First-principles data

When Na_Sr in triclinic Sr2N2I (space group #2) (1 in 12) is calculated with rev-vdW-DF2, the electronic density of states near the Fermi level (within about 0.4 eV) is 0.420 states/eV per atom. We ran PBEsol+D3(BJ) on a thin film exposing the (100) face of CaMgBi (about 9 Å thick (on the ordered crystal's own axes), with Ba for the outermost Ca) (remark: doubtful) and found that its vacuum work function is 3.2 eV. When orthorhombic Zr3NbC4 (space group #65) is calculated with r2SCAN+SOC, the electronic density of states near the Fermi level (within about 0.4 eV) is 0.231 states/eV per atom. When neutral Vac_O (site 5 of 8) in monoclinic Ti3SiO8 (space group #6) (24-atom cell) is calculated with HSE06 hybrid DFT, the theoretical largest spacing between adjacent energy levels near the Fermi level is 2.758 eV and the theoretical energy gap between occupied and unoccupied states is 1.532 eV. When hexagonal HfRhGe (10-10) (space group #189) (11.3 Å film) is calculated with r2SCAN+SOC, the electronic density of states near the Fermi level (within about 0.2 eV) is 0.637 states/eV per atom. When Hf_Ti (site 2 of 2) in tetragonal Ti2MoAl5 (space group #123) (1 in 8) is calculated with DFT-LDA (remark: doubtful: it includes the strain energy of another functional's geometry), the energy of substitution is 0.2 eV. When tetragonal Sc2ZrPd3 (110) (space group #123) (4.6 Å film) is calculated with r2SCAN meta-GGA, the vacuum work function is 3.5 eV. When neutral Al_Ga in rhombohedral Sc2GaAl2N5 (space group #166) (40-atom cell, from the pure elements) is calculated with HSE06 hybrid DFT (remark: doubtful: it includes the strain energy of another functional's geometry), the defect formation enthalpy ΔHf is -2.4 eV. When a 2D sheet of orthorhombic ordered ZrS1.5Se0.5 (space group #31) (4 layers) is calculated with HSEsol, the theoretical bandgap energy is 1.3 eV. We ran HSE06 hybrid DFT on orthorhombic Ca2LaIr (010) (space group #62) (9.6 Å film) and found that its electronic density of states near the Fermi level (within about 0.2 eV) is 0.708 states/eV per atom. We ran OFR2 on orthorhombic In3SbTe2 (space group #71) (remark: doubtful: it includes the strain energy of another functional's geometry) and found that its enthalpy of formation is -0.3 eV per atom. We ran HSE06 hybrid DFT on Se_Cd in CdSnP2 chalcopyrite (25% Se) and found that its theoretical largest spacing between adjacent energy levels near the Fermi level is 0.738 eV and its theoretical energy gap between occupied and unoccupied states is 0.738 eV. In experiments on undoped CdSnP2 (chalcopyrite, I-42d), the band gap is 1.17 eV (298 K, direct). We ran PET-OMAD-S (machine-learned potential) on Sb_S in triclinic ordered PbS0.25Se0.75 (space group #2) (1 in 4) and found that its energy of substitution is 1.5 eV. When cubic ScNi4Cu (space group #216) is calculated with HSE12, the electronic density of states near the Fermi level (within about 0.4 eV) is 0.442 states/eV per atom. We ran DFT (PBEsol) on the (010) surface of Sr3NiAg (space group C2/m) (8.2 Å film) (remark: doubtful: the cells may differ in a second way, such as a distortion that only some of them made, so their differences needn't come from the stated change) and found that its surface energy per unit area is 0.5 J/m^2. We ran r2SCAN meta-GGA on neutral Vac_N (site 3 of 3) in monoclinic ScInGaN3 (space group #5) (36-atom cell) and found that its mean outward relaxation of the nearest neighbours around the defect is 0.006 Å and its maximum displacement of a host atom from its unrelaxed position is 0.322 Å. We ran rSCAN on a neutral Hf-on-Al antisite (12-fold site) in HfCoAl5 (space group P4/mmm) (28-atom cell) and found that its electronic density of states near the Fermi level (within about 0.4 eV) is 0.380 states/eV per atom. We ran HISS on the (100) surface of Nb4W5 (space group I4/mmm) (19.2 Å film) and found that its theoretical bandgap energy is 0.0 eV. When a 2D sheet of monoclinic Zr2TaSnSe8 (space group #6) (2 layers) is calculated with MGGAC, the vacuum work function is 5.6 eV. We ran r2SCAN meta-GGA on tetragonal Au2Cu2SnBi (100) (space group #107) (8.4 Å film) and found that its average nearest-neighbor distance ⟨dNN⟩ is 2.653 Å, its slab thickness between the outermost nuclei is 6.663 Å and its shortest interatomic distance d_min is 2.558 Å. When hexagonal HfNi3Ge2 (10-10) (space group #194) (3.5 Å film) is calculated with r2SCAN+rVV10, the vacuum work function is 4.6 eV. When tetragonal MnPd5As (space group #123) is calculated with HSE06 hybrid DFT, the electronic density of states near the Fermi level (within about 0.4 eV) is 0.227 states/eV per atom, the DOS spin polarization near EF is 22.55 % and the maximum local spin moment is 4.546 Bohr magnetons. We ran PBEsol+DMFT on tetragonal CaFeSn3 (space group #107) and found that its maximum long-time d-shell magnetic moment in the paramagnetic phase is 0.731 Bohr magnetons, its largest equal-time local magnetic moment of any d shell is 1.836 Bohr magnetons and its quasiparticle mass enhancement is 1.510. We ran r2SCAN+rVV10 on monoclinic RhPt2Cu8 (100) (space group #12) (12.7 Å film) and found that its theoretical bandgap energy is 0.0 eV.